Calculated properties

HSE06 hybrid DFT gives substitutional Ga on the B site in tetragonal Nb2RuB2 [P4/mnc] (sublattice concentration 1/16) a mean density of states in a window of roughly ±0.4 eV centred on EF of 0.398 states/eV per atom.